Simulation summary

Within DFT (r2SCAN), N substituting for O in stishovite (SiO2) [P42/mnm] (25% N) is found to have a net spin moment of the cell of 1 μB and a largest spin moment on one atom of 0.612 μB.

A neutral lithium interstitial defect in rutile titania (supercell size: 24 atoms) was studied in DFT (PBEsol) (remark: doubtful), where its net spin moment of the cell equals 0.145 μB and its largest spin moment on one atom equals 0.021 μB.

A titanium atom occupying an indium lattice site (site 3 of 3) in tetragonal In5AsSb4 [No. 119] (20% Ti doping) was studied in DFT (LDA), where its net spin moment of the cell equals 0.920 μB and its largest spin moment on one atom equals 0.933 μB.

Within optB88-vdW, a titanium atom occupying a gallium lattice site in orthorhombic Ga2AlN3 [No. 44] (1 of 10 replaced) is found to have a net spin moment of the cell of 0.925 μB and a largest spin moment on one atom of 0.729 μB.

Se substituting for N (site 1 of 4) in α-Si3N4 [P31c] (1 in 16) was studied in PBE+D3(BJ), where its net spin moment of the cell equals 1 μB and its largest spin moment on one atom equals 0.196 μB.

A magnesium atom occupying a lithium lattice site (site 1 of 2) in β-trilithium phosphate (1 of 12 replaced) was studied in DFT (r2SCAN), where its net spin moment of the cell equals 1 μB and its largest spin moment on one atom equals 0.098 μB.

A zirconium atom occupying a scandium lattice site (site 2 of 2) in rhombohedral LaSc2BiO6 [No. 146] (25% Zr doping) was studied in DFT (PBEsol), where its net spin moment of the cell equals 0.967 μB and its largest spin moment on one atom equals 0.339 μB.

A neutral sodium monovacancy in monoclinic CsNaH2O2 [No. 6] (supercell size: 48 atoms) was studied in DFT (PBE), where its net spin moment of the cell equals 1 μB and its largest spin moment on one atom equals 0.085 μB.

Within DFT (PBE), a neutral aluminum monovacancy (site 1 of 3) in rhombohedral aluminum oxide (Al2O3) [No. 148] (supercell size: 40 atoms) is found to have a net spin moment of the cell of 3 μB and a largest spin moment on one atom of 0.282 μB.

Within DFT (PBEsol), Mg substituting for Sc (site 1 of 2) in Sc2InAlO6 [R3] (1 in 8) is found to have a net spin moment of the cell of 0.998 μB and a largest spin moment on one atom of 0.063 μB.

Within DFT (PBE), a cadmium atom occupying a gallium lattice site in hexagonal In2GaAlO6 [No. 187] (1 of 4 replaced) is found to have a net spin moment of the cell of 0.986 μB and a largest spin moment on one atom of 0.180 μB.

Within DFT (PBE), a neutral aluminum monovacancy (site 1 of 2) in monoclinic In3Al2P5 [No. 8] (supercell size: 30 atoms) (remark: doubtful: the moment doesn't fit the electron count, so bands are partly filled on this k-mesh) is found to have a net spin moment of the cell of 1.569 μB and a largest spin moment on one atom of 0.215 μB.

A germanium atom occupying an aluminum lattice site (site 2 of 2) in α-lithium hexahydroaluminate (1 of 4 replaced) was studied in DFT (PBEsol) (remark: doubtful), where its net spin moment of the cell equals 0.333 μB and its largest spin moment on one atom equals 0.057 μB.

Within DFT (PBE), a niobium atom occupying a hafnium lattice site in rhombohedral HfSiC2 [No. 160] (1 in every 7, with +2.25% equibiaxial strain parallel to (0001) in the ordered crystal's frame) (remark: doubtful) is found to have a net spin moment of the cell of 0.941 μB.

Within DFT (PBEsol), an aluminum atom occupying a carbon lattice site in rhombohedral K2CaC2O6 [No. 166] (25% Al doping) (remark: doubtful: the moment doesn't fit the electron count, so bands are partly filled on this k-mesh) is found to have a net spin moment of the cell of 0.774 μB and a largest spin moment on one atom of 0.214 μB.

An indium atom occupying a tin lattice site in tetragonal Sn2SiGeC4 [No. 115] (1 of 8 replaced) was studied in PBE+D3(BJ) (remark: doubtful), where its net spin moment of the cell equals 0.000 μB and its largest spin moment on one atom equals 0.000 μB.

Within PBE+D3(BJ), a neutral B vacancy (site 2 of 3) in GaAl2B3N6 [Cm] (36-atom cell) (remark: doubtful: the moment doesn't fit the electron count, so bands are partly filled on this k-mesh) is found to have a net spin moment of the cell of 2.073 μB and a largest spin moment on one atom of 0.585 μB.

A neutral magnesium monovacancy (site 2 of 2) in tetragonal Mg2SnSiN4 [No. 82] (supercell size: 32 atoms) was studied in mBJ, where its net spin moment of the cell equals 2 μB and its largest spin moment on one atom equals 0.389 μB.

A tellurium atom occupying an iodine lattice site (site 1 of 3) in monoclinic Cs2Mg2Br3I3 [No. 6] (16.7% Te doping) was studied in PBE+D3(BJ) (remark: doubtful), where its net spin moment of the cell equals 0.333 μB and its largest spin moment on one atom equals 0.118 μB.

A nitrogen atom occupying an oxygen lattice site (next to 4 Zn) in trigonal CdZn2O3 [No. 156] (8.33% N doping) was studied in DFT (LDA), where its net spin moment of the cell equals 0.915 μB and its largest spin moment on one atom equals 0.369 μB.

A bismuth atom occupying a molybdenum lattice site in trigonal WMoS4 [No. 164] (1 of 8 replaced) was studied in DFT (LDA) (remark: doubtful), where its net spin moment of the cell equals 0.901 μB.

An indium atom occupying an iron lattice site in calcite-type ferric borate (1 of 8 replaced) was studied in LDA+U, where its net spin moment of the cell equals 5 μB and its largest spin moment on one atom equals 4.192 μB.

A gallium atom occupying a silicon lattice site (site 6 of 6) in monoclinic silicon carbide (SiC) [No. 8] (1 of 12 replaced) was studied in DFT (PBEsol) (remark: doubtful), where its net spin moment of the cell equals 0.407 μB and its largest spin moment on one atom equals 0.061 μB.

Within DFT (PBEsol), a neutral silicon monovacancy (site 2 of 3) in a sheet of Si3H (supercell size: 32 atoms) (remark: doubtful) is found to have a net spin moment of the cell of 0.204 μB and a largest spin moment on one atom of 0.013 μB.